Compound; Case; Method; Result
the gas-phase protolysis Pt(MeCp)(CH3)2(OH) + H2O → Pt(MeCp)(CH3)(OH)2 + CH4; -; ωB97X-D3(BJ); "Pt-C distance (reacting bond in the first reactant) 2.05 Å; Pt-C Mayer bond order (reacting bond in the first reactant) 0.95; Hirshfeld charge on the Pt in the first reactant 0.54 e; H-O distance (reacting bond in the second reactant) 0.96 Å; H-O Mayer bond order (reacting bond in the second reactant) 1.00"
Pt(CH2CHCH2)2 + SiCl(CH3)3 → Pt(CH2CHCH2)Cl + Si(CH2CHCH2)(CH3)3 ligand-exchange transition state in the gas phase; singlet path, step 2 of 2; ωB97X-D3(BJ); "Pt-C distance (bond that the reaction breaks) 2.37 Å; Pt-C Mayer bond order (bond that the reaction breaks) 0.56; Si-Cl distance (bond that the reaction breaks) 3.60 Å; Si-Cl Mayer bond order (bond that the reaction breaks) 0.00; Pt-Cl distance (bond that the reaction forms) 2.36 Å; Pt-Cl Mayer bond order (bond that the reaction forms) 0.78"
transition state of the gas-phase ligand exchange Pt(CH3)2(cod) + GeH4 → PtH(CH3)(cod) + GeH3CH3; "singlet path, step 1 of 2; cod: 1,5-cyclooctadiene"; ωB97X-D3(BJ); "Pt-C distance (bond that the reaction breaks) 2.15 Å; Pt-C Mayer bond order (bond that the reaction breaks) 0.86; Ge-H distance (bond that the reaction breaks) 1.66 Å; Ge-H Mayer bond order (bond that the reaction breaks) 0.67; Pt-H distance (bond that the reaction forms) 1.78 Å; Pt-H Mayer bond order (bond that the reaction forms) 0.26"